Calculated properties

Task: estimate the Stillinger-Weber (force field) result for ordered Hg0.5Zn0.5Se0.75Te0.25 (space group #5).
Answer: bulk modulus B_0 59 GPa

Q: What does revPBE0 give for SnGeHfO6 (space group #149)?
A: The bulk modulus B_0 is 211 GPa.

Q: What does SCAN give for Fr2AsP2 (space group #69)?
A: The calculated electronic band gap is 0.93 eV.

Task: estimate the r²SCAN result for Rb2MgI3Cl (space group #71).
Answer: average electronic part of the relative permittivity 3.032 and n_∞ (orientational average) 1.741